DFT results

| Compound | Symmetry | Case | Method | Remark | Result | experiment |
|---|---|---|---|---|---|---|
| CoS2O6F2 | P-3 | - | LDA+U | - | magnetization M 0.27 μB/atom | - |
| AlTi2N MAX phase | - | bismuth dopant on a titanium site (Bi_{Ti}), sublattice concentration 1/16 | PBEsol | - | substitution energy E_sub 5.23 eV | - |
| wurtsalt ZrZnN2 | - | (11-20) surface plane, t_film = 4.9 Å | HISS | - | E_vac − E_VBM 4.94 eV | - |
| intermetallic Nb3W | R-3m | (0001) surface plane, t_film = 4.6 Å | HSE06 | - | work function Φ 3.48 eV | - |
| NiSiP2 | P-4m2 | neutral vacancy on the nickel sublattice (V_{Ni}), 32-atom supercell, referenced to the pure elements | HSE06 | doubtful: it includes the strain energy of another functional's geometry | energy of formation 2.24 eV | - |
| ordered MoVS1.5Se2.5 | Pm | niobium dopant on a molybdenum site (Nb_{Mo}) (next to 4 S and 2 Se), sublattice concentration 1/4 | rVV10 | - | DOS near EF (about ±0.4 eV) 0.607 states/eV per atom; DOS spin polarization near EF -1.76 %; total magnetic moment per cell 0.778 μ_B; maximum site-projected spin moment 0.282 μ_B | - |
| Al2GaB2As5 | R3m | tin dopant on a gallium site (Sn_{Ga}), sublattice concentration 1/4 | r²SCAN | - | cell parameter a 3.791 Å; cell parameter along the c axis 46.82 Å; mean distance between the dopant and its 4 nearest neighbours 2.548 Å; ΔV/V (per-atom volumes) 1.472 % | - |
| intermetallic Ti3Ir2Pd | P4/mmm | (101) surface plane, t_film = 11.1 Å | LDA | - | work function Φ 3.85 eV | - |
| double perovskite TaAlSr2O6 | Fm-3m | hydrogen dopant on an oxygen site (H_{O}), sublattice concentration 1/24 | SOGGA11 | - | substitution energy E_sub 5.56 eV | - |
| gallium aluminum nitride GaAl2N3 | Cc | (010) surface plane, t_film = 14.1 Å | HSE06 | - | electron affinity χ 2.73 eV | - |
| V5Mo3 | P4/mmm | (110) surface, 4.3 Å film | r2SCAN+rVV10 | - | surface energy 3.12 J m⁻² | - |
| ordered Si0.5Ge0.375Sn0.125 | Amm2 | neutral vacancy on the silicon sublattice (V_{Si}) (next to 4 Si), 32-atom supercell, referenced to the pure elements | AM05 | doubtful: it includes the strain energy of another functional's geometry | energy of formation 1.11 eV | - |
| SrCaAg | C2/m | (110) surface, 12.1 Å film | HSE06 | doubtful: it includes the strain energy of another functional's geometry | surface energy 0.56 J m⁻² | - |
| stibnite (Sb2S3) | - | - | rev-vdW-DF2 | - | formation enthalpy -0.39 eV atom⁻¹ | formation enthalpy -157.7 kJ/mol (298 K) |
| hafnium palladium silicide HfPdSi | P31m | neutral vacancy on the silicon sublattice (V_{Si}) (next to 3 Hf and 6 Pd), 27 atoms/cell | PBEsol | doubtful: the average over energy may be far from the value at the Fermi level itself, and can even change the other way | DOS near EF (about ±0.4 eV) 0.413 states/eV per atom | - |
| intermetallic RuCu3Zn4 | P4/mmm | neutral ruthenium antisite on the zinc site (Ru_{Zn}), 32-atom supercell, referenced to the pure elements | LDA | doubtful: it includes the strain energy of another functional's geometry | energy of formation 1.06 eV | - |